Q: What does r2SCAN give for the (11-20) IrCo2Pt surface (R-3m) (4.0 Å thick film) (remark: doubtful)?
A: The spin polarisation in the vicinity of the Fermi level is -54.21 %.

Task: estimate the HSE06 result for a (10-10) film of Hf6CuTe2 (≈13-Å-thick layer with the outermost Hf substituted by Zr, indices in the ordered crystal's lattice basis).
Answer: spin polarisation in the vicinity of the Fermi level 25.64 % and largest on-site spin moment 0.654 μ_B

Q: What does LDA give for VSe5 (Cmcm)?
A: The spin polarisation in the vicinity of the Fermi level is 52.11 % and the largest on-site spin moment is 0.996 μ_B.

Q: What does PBEsol give for the (110) Ti3CrRu4 surface (P4/mmm) (6.4 Å thick film) (remark: doubtful)?
A: The spin polarisation in the vicinity of the Fermi level is 26.05 %.

Q: What does PBEsol give for a (100) film of ScFeSi (≈10-Å-thick layer with the outermost Fe substituted by Ni, indices in the ordered crystal's lattice basis) (remark: doubtful)?
A: The spin polarisation in the vicinity of the Fermi level is -7.95 %.

Q: What does r2SCAN give for a (11-20) film of VO (about 9 Å thick) (remark: doubtful)?
A: The spin polarisation in the vicinity of the Fermi level is 99.99 % and the largest on-site spin moment is 2.698 μ_B.

Task: estimate the PBEsol result for the K_Ba defect in Ba2NdCu2NbO8 (P4/mmm) (substituted fraction x = 1/4) (remark: doubtful).
Answer: spin polarisation in the vicinity of the Fermi level 66.52 % and total spin magnetic moment of the cell 4.632 μ_B

Q: What does r2SCAN give for the (11-20) Mn3Co3Si2 surface (R3m) (3.9 Å thick film) (remark: doubtful)?
A: The spin polarisation in the vicinity of the Fermi level is -2.43 %.

Task: estimate the PBEsol result for the (110) MnFe2PtNi2 surface (P4mm) (5.6 Å thick film) (remark: not the ground state; doubtful).
Answer: spin polarisation in the vicinity of the Fermi level -40.31 %

Task: estimate the r2SCAN result for the (11-20) Co3Ag3Cu surface (R3m) (4.0 Å thick film) (remark: doubtful).
Answer: spin polarisation in the vicinity of the Fermi level -43.99 %

Task: estimate the PBEsol result for the (110) Co2CuAl3 surface (P4/mmm) (4.0 Å thick film) (remark: doubtful).
Answer: spin polarisation in the vicinity of the Fermi level -36.85 %

Q: What does HSE06 give for the neutral v_Ti defect (site 3 of 3) in HfTi3VN5 (Cm) (supercell size: 30 atoms)?
A: The spin polarisation in the vicinity of the Fermi level is -31.07 % and the largest on-site spin moment is 1.720 μ_B.